First-principles data

Calculations on BaAgO₂ (space group Cmmm) with HSE06 hybrid DFT yield a density of states within about 0.4 eV of the Fermi energy of 0.132 states/eV per atom, a Voigt–Reuss–Hill shear modulus of 48.79 GPa, a Young's modulus (Voigt–Reuss–Hill average) of 124.5 GPa, a Poisson's ratio (Voigt–Reuss–Hill average) of 0.276, a polycrystalline longitudinal sound velocity of 4.783 km s⁻¹ and a S-wave velocity of the polycrystalline material of 2.663 km s⁻¹. Calculations on AgBrCl (space group Cm) with HISS yield a calculated bandgap of 0.00 eV. With r²SCAN-L, we obtain for La₂Au₃Zn₄Ga (space group P4̄m2) a density of states within about 0.4 eV of the Fermi energy of 0.624 states/eV per atom. Calculations on N_O (site 2 of 2) in jimboite (Mn₃B₂O₆) (1 in every 24 substituted) with r²SCAN+rVV10 (remark: not the ground state) yield a total magnetization of the cell of 59 Bohr magnetons and a largest local spin magnetic moment μ_spin of 4.422 Bohr magnetons. Calculations on a (110) film of MgAuIn (about 9 Å thick, with Ag for the outermost Au) with DFT (PBEsol) yield a calculated bandgap of 0.00 eV. Calculations on a (1 1 0) slab of MnCo₂Ga₈ (space group Cmmm) (d_slab = 6.4 Å) with HSE06 hybrid DFT (remark: doubtful) yield a work function of 3.97 eV. Calculations on Br_S (3-fold site) in Hf₅S₈ (space group R3̄m) (1 in every 16 substituted) with MS-PBEl yield a density of states within about 0.4 eV of the Fermi energy of 0.328 states/eV per atom. Calculations on the (100) surface of Ba5O4 (space group I4/m) (8.7 Å film) with DFT (PBEsol) yield a work function of 2.06 eV. With PBEsol+D3(BJ), we obtain for Vac_Ga⁰ (next to 1 Ga and 3 Se) in ordered GaTe₀.₅Se₀.₅ (space group P6̄m2) (32-atom supercell) a calculated gap between the highest occupied and lowest unoccupied levels of 0.000 eV. Calculations on NbNi2 (space group I4/mmm) with PBEsol+DMFT yield a long-time d-shell moment in the paramagnet (maximum over sites) of 0.101 Bohr magnetons, a maximum equal-time d-shell moment of 1.745 Bohr magnetons and a quasiparticle mass enhancement of 1.247. Calculations on the (100) surface of Ag4ZnIn2 (space group C2/m) (5.8 Å film) with r2SCAN meta-GGA yield a nearest-neighbor distance averaged over all atoms of 2.738 Å, a height difference between the highest and lowest nuclei in the film of 4.243 Å and a shortest interatomic distance of 2.624 Å. Calculations on CsNpCuS₃ (space group Cmcm) with TM yield a net magnetization of 0.50 μB/atom. Calculations on Ga_Rh⁰ in Mg₂RhGa (space group P6₃/mmc) (32-atom supercell) with r2SCAN meta-GGA yield a density of states within about 0.4 eV of the Fermi energy of 0.410 states/eV per atom. Calculations on MoReS₂Te₂ (space group Cm) with r²SCAN+D3(BJ) yield an average distance between Mo and its 6 nearest neighbours of 2.502 Å. Calculations on Vac_O⁰ (next to 2 Sc) in Ba₃Sc₂ZrO₉ (space group P3̄m1) (30-atom supercell) with r2SCAN meta-GGA yield an average displacement of first-nearest-neighbor atoms away from the defect site of 0.208 Å and a maximum change in position of a host atom of 0.261 Å. Calculations on Sc₂O (space group I4₁/amd) with vdW-DF-cx (remark: doubtful: it includes the strain energy of another functional's geometry) yield an E_f of -2.20 eV atom⁻¹. With B3LYP, we obtain for MgCd₂SeTe₂ (space group P1) a calculated maximum bandgap in the neighbourhood of the Fermi energy of 2.149 eV and a calculated gap between the highest occupied and lowest unoccupied levels of 2.149 eV. With HSE06 hybrid DFT, we obtain for a neutral N vacancy in PNO (space group I212121) (48-atom cell) a calculated maximum bandgap in the neighbourhood of the Fermi energy of 2.469 eV, a calculated gap between the highest occupied and lowest unoccupied levels of 1.818 eV, a total magnetization of the cell of 1 Bohr magnetons and a largest local spin magnetic moment μ_spin of 0.120 Bohr magnetons. Calculations on YAgSSe (space group R3̄m) with MS1 yield a direction-averaged hole mass mh (harmonic mean) of 1.149 m0. With mTASK, we obtain for Ac₂SeTeH₂ (space group P3̄m1) a calculated bandgap of 3.55 eV. Calculations on Cl_S (next to 2 Al) in AcAlS₃ (space group C2/m) (1 in every 18 substituted) with r2SCAN meta-GGA yield a lattice constant a of 12.22 Å, a unit cell dimension b of 9.003 Å, a cell length c of 4.470 Å, a doped-site bond distance d_avg, averaged over the 2 nearest neighbours of 2.429 Å and a relative change in volume per atom of -0.157 %. With rVV10, we obtain for Zr₂TiTe₆ (space group C2/m) a calculated bandgap of 0.00 eV. With optPBE-vdW, we obtain for a (1 0 0) slab of MoCo₃ (space group Pmmn) (d_slab = 8.0 Å) a density of states within about 0.2 eV of the Fermi energy of 1.196 states/eV per atom, an electron spin polarization in an energy window around EF of -31.39 % and a largest local spin magnetic moment μ_spin of 0.963 Bohr magnetons. With HSEsol, we obtain for a (112̄0) slab of YScAsTe (space group R3m) (d_slab = 4.0 Å) (remark: doubtful: it includes the strain energy of another functional's geometry) a γ_surf of 1.02 J m-2.